ωB97M-V//ωB97X-D3(BJ) gives gaseous RuS3 (name: ruthenium trisulfide) (remark: not checked against measurements) an ionization energy without geometry relaxation of 9.51 eV and an electron affinity at the fixed neutral geometry of 2.93 eV.
r2SCAN meta-GGA predicts that ordered Sn-for-Si substitution (1 per 8 Si sites) in Si (space group Fd-3m, No. 227) (neutral Si7Sn supercell, space group P-43m, uniaxial tension along [111], all other stress components relaxed) has an ε_trans (⊥ load, ⊥ [1-10]) at ε_axial = +15% of -1.7 %, an ε_trans (⊥ load, ⊥ [1-10]) at ε_axial = +17.5% of -1.8 %, an ε_trans (⊥ load, ⊥ [1-10]) at ε_axial = +20% of -1.9 % and an ε_trans (⊥ load, ⊥ [1-10]) at ε_axial = +22.5% of -2.1 %.
r²SCAN-D4//ωB97X-D3(BJ) gives the gas-phase dissociative ionization e⁻ + TiCl(OMe)2 → Ti(OMe)2 + Cl⁺ + 2 e⁻ (remark: not checked against measurements) a thermochemical threshold at 0 K of 18.05 eV.
r²SCAN on r²SCAN+rVV10 geometries predicts that a surface Si atom (bonded to 3 O, and to O of the adsorbate; 1.0 Å below the adsorbate-free surface's top heavy atom) beside reacted HCHO (turned into CH3O2 (with OH from the slab, on Si)) on α-quartz SiO2(0001) with 9.7 geminal silanols per nm² (coverage 0.70 per nm²) (remark: other products may be lower) has a Bader effective charge of silicon in the ground state of 3.22 e and a Q_Bader of Si (final state, incl. core-hole charge) of 3.47 e.
DFT (PBEsol) predicts that a single Ru atom adsorbed on the pristine β-Si3N4(0001) surface (remark: the same calculation in r2SCAN+rVV10 missed its lab check on barriers; assumes that the spin changes freely along the path; the surface is metastable, as it has a lower form) has an activation energy for adatom hopping along the easiest direction of 2.361 eV.
transition-state theory on r²SCAN+rVV10 predicts that the etch step *IrCl3 + *Cl → IrCl4(g) (the Ir is an adatom, and takes Cl from the terrace) on Ir(111) with 3.9 Cl/nm² on the terrace (A = 1.02 nm² per surface cell) (remark: not checked against measurements; the products lie above the transition state) has a log10(k [s⁻¹]) of the activated step at 25 °C of 5.2, a log10(k [s⁻¹]) of the activated step at 250 °C of 8.3 and a log10(k [s⁻¹]) of the activated step at 600 °C of 10.0.
HSE06 hybrid DFT predicts that the O-site F dopant in amorphous InGaZnO (In/Ga/Zn = 1/1/2) (EF = EC, referenced to ½F2 and ½O2, O site with neighbors Zn (1.93 Å), Zn (2.01 Å), In (2.08 Å) and Zn (2.11 Å) in the pristine host) (remark: a learned potential made the glass; not checked against measurements; one site in one model) has a formation energy of the defect in the +1 charge state of -0.90 eV and a formation energy of the defect in the -1 charge state of -0.32 eV.
ωB97M-V/SMD//B3LYP-D4 gives the aqueous cleavage of the Ge-H bond of Ge(SiH3)2(OH)-H (a cluster model of SiGe) by F⁻ (3 further explicit waters, etchant at 1 mol/L, associative path) (remark: this method missed its lab check; no saddle was found, so a constrained structure stands in for it) a first transition-state free energy referenced to the reactants at infinite separation (germanium–fluorine bond formation, 25 °C) of 63.1 kJ/mol.
harmonic transition-state theory on optB88-vdW//rev-vdW-DF2 predicts that the reaction CH3NC(CH3)NC* → CH2NC(CH3)NC* + H* on Rh(111) (remark: the same calculation in rev-vdW-DF2 missed its lab check on barriers) has a log10(kf/s⁻¹) at 200 °C of 6.7, a log10(kf/s⁻¹) at 300 °C of 7.7, a log10(kf/s⁻¹) at 400 °C of 8.4 and a base-10 logarithm of the per-site reverse rate constant in s⁻¹ at 300 °C and unit coverages of 6.5.
r²SCAN-D4//ωB97X-D3(BJ) predicts that the gas-phase dissociation ZrF(NMe2)2 → ZrF(NMe2) + NMe2 (remark: not checked against measurements; a ground state's spin is unsure) has a bond cleavage energy at 0 K of 3.86 eV.
PBEsol (partly with r²SCAN force constants) + T-matrix and Boltzmann transport gives a F interstitial defect (F_i) in ZnInGaO4 (space group R3m, No. 160) (ordered cell, q = -1, no phonon-electron scattering, n_def = 1e20 cm⁻³, isotropic average) (remark: the same calculation in r2SCAN missed its lab check on dopants that give free carriers; the defect's scattering is probably a little low; the real, disordered material conducts heat much less well) a lattice contribution to thermal conductivity at 300 K including boundary scattering with Lb = 20 nm of 4.79 W m-1 K-1, a lattice contribution to thermal conductivity at 300 K including boundary scattering with Lb = 100 nm of 8.21 W m-1 K-1 and a lattice contribution to thermal conductivity at 300 K including boundary scattering with Lb = 1000 nm of 13.8 W m-1 K-1.
r²SCAN-D4//ωB97X-D3(BJ) gives the gas-phase oxidative addition RhH(CO)3 + H2 → RhH3(CO)3 (remark: the same calculation in ωB97M-V missed its lab check on activation energies; a lower saddle may exist) a 298 K enthalpy of the transition structure for elementary step 1 of 2 on the singlet PES relative to infinitely separated reactants of -6.1 kJ/mol.
RPBE gives RuAl (CsCl prototype), Σ5 (310)[001] symmetric tilt GB, Mo on Ru site (one segregated atom for every 0.84 nm² of boundary) (remark: not checked against measurements) an E_seg,min (from a substitutional site in bulk RuAl, negative if bound) of -1.13 eV.
HSE06 (relaxed in HSE06) predicts that a single O2 molecule in an interstitial position in amorphous 1:1 In-Zn oxide (site beside a cavity, triplet O2 when q = 0, no metal–O bond at either end) (remark: a learned potential made the glass; not checked against measurements, and a related check on crystals missed; one site in one model) has a transition level (0/2-) below Ec of 0.11 eV, an acceptor level (0/-) below Ec of -0.03 eV and a double acceptor level (-/2-) below Ec of 0.24 eV.
CCSD(T)//ωB97X-D3(BJ) gives the gas-phase dissociative ionization e⁻ + SnH(vinyl) → SnH⁺ + C2H3 + 2 e⁻ (remark: not checked against measurements) a thermochemical threshold at 0 K of 10.04 eV.
LAK + Landauer transport gives P-decorated Σ11 (113)[1-10] STGB of FCC Cu (occupying Cu lattice sites, 4.72 solutes per nm²) (remark: the same calculation in r2SCAN missed its lab check on pure metals' clean boundaries; may not be converged) an excess specific resistance relative to the clean boundary of 0.428 fΩ m², an ASR (area-specific resistance) of 0.495 fΩ m², a mean electron reflectivity of 35.9 % and a Landauer G/A of 0.7252 ×10¹⁵ S/m².
ωB97M-V/SMD//B3LYP-D4 predicts that the second intermediate species in Si–N bond rupture through attack of OH⁻ on Si(NHSiH3)(NH2)2-NHSiH3 (a molecular model of silicon nitride) in aqueous medium (3 further explicit waters, etchant at 1 mol/L, associative path; at this point: adduct) has a Wiberg bond index (WBI) for the Si-N bond to the departing group of 0.33, an IAO atomic charge at the Si centre of 1.72 e, a leaving-nitrogen IAO charge of -0.96 e and a Wiberg index of the Si–O bond just formed of 0.59.
transition-state theory on ωB97M-V//r²SCAN+rVV10 gives the reaction O-H* + Ru(tmm)(CO)3 → O-Ru(CO)3(tmm·H)* (Ru(tmm)(CO)3 = tricarbonyl(trimethylenemethane)ruthenium) at a full inhibitor layer of (dimethylamino)trimethylsilane (bound by SiMe3(NMe2) + H* → SiC3H9* + C2H7N; 2.5 per nm²), less one molecule per cell, on NH2/OH/NH-terminated amorphous Si2N2O (1.7, 3.4 and 3.4 groups/nm², respectively) (A = 1.18 nm², P = 10 Pa) (remark: not checked against measurements; its edge-sharing tetrahedra may be unusually reactive; one patch of a glass that a learned potential made; the product can fall back, so it assumes a further step that takes 1 s; the slab has a lower form; with estimated vibrations) a common logarithm of the net per-site reaction rate in s⁻¹ at 150 °C, competition from other reactions ignored of -21.3, a common logarithm of the net per-site reaction rate in s⁻¹ at 250 °C, competition from other reactions ignored of -18.2 and a common logarithm of the net per-site reaction rate in s⁻¹ at 350 °C, competition from other reactions ignored of -17.4.
r²SCAN-D4/SMD//B3LYP-D4 with no outer waters predicts that the aqueous conversion of [TiO(OH)4]²⁻ (distorted square pyramidal, singlet) to [TiO2(OH)2]²⁻ (tetrahedral, singlet) (any H2O consumed or released counted as liquid water) (remark: not checked against measurements) has a standard Gibbs free energy change at 25 °C of 19.2 kJ/mol.
r2SCAN meta-GGA predicts that a free-standing 1.13 nm thick (110) film of CoSi2 (space group Fm-3m) (6 atomic layers, with 5 F atoms/nm² adsorbed in an ordered layer on the top face) has a density of states at the Fermi energy per conductor atom of 0.414 states/(eV atom).
r²SCAN-D4//ωB97X-D3(BJ) gives the gas-phase dissociative electron attachment e⁻ + GeMe2(NH2) → GeMe(NH2)⁻ + CH3 (remark: not checked against measurements) a thermochemical threshold at 0 K of 1.37 eV.
r²SCAN-D4/SMD//B3LYP-D4 with 12 explicit outer waters gives the conversion of [Ag(H2O)4]⁺ plus C3H4N2 to [Ag(C3H4N2)(H2O)2]⁺ plus 2 H2O in aqueous medium (ligand, in any protonation state: imidazole) (remark: the same calculation in ωB97M-V/SMD missed its lab check; the method's mean absolute error on like measurements is 1.9 log units) a log10 of the stability constant at 25 °C of 3.2.
r²SCAN-D4//ωB97X-D3(BJ) gives the gas-phase dissociative electron attachment e⁻ + InCl2(AsH3) → InCl(AsH3)⁻ + Cl (remark: not checked against measurements) a thermochemical threshold at 0 K of 1.70 eV.
LAK gives ScRu3C (space group Pm-3m, No. 221) (r2SCAN-optimized geometry) a ⟨vF⟩ of 5.33 ×10⁵ m/s.